Crystal; System; Functional; Remark; off-center displacement of Zn [Å]
beta-carborundum; Zn dopant on a Si site, charge q = 0, 2S = 2; r²SCAN; rough, as its spin state depends on the k-points; 0.06